formula & space group & theory & remark & cell volume per atom [Å^3/atom] \\
\hline
Ni3Au & P63/mmc & AM05 & - & 12 \\
CuCrTe2 & Cm & GGA-PBEsol & not the ground state & 23 \\